Calculated properties

## thermal ALD of Ru on Ru(10-11) from Ru(dmbd)(CO)3, then CH3OH, doses: 10 Pa for 2 s then 100 Pa for 10 s, with 5 s purges, dmbd: 2,3-dimethylbutadiene
a mean-field microkinetic model on RPBE//rev-vdW-DF2 (worse than guessing on published processes) results
remark: this model missed its lab check; the precursor already loosens a ligand as it lands; the model has no sink for the precursor's carbon, so any that stays limits growth; no growth of Ru, with solid C favoured; that may be false, as this functional puts deposition too far uphill
net growth per cycle (GPC) of Ru at 100 °C: 0.00 atoms/nm²
net growth per cycle (GPC) of Ru at 200 °C: 0.00 atoms/nm²
net growth per cycle (GPC) of Ru at 300 °C: 0.00 atoms/nm²
net growth per cycle (GPC) of Ru at 400 °C: 0.00 atoms/nm²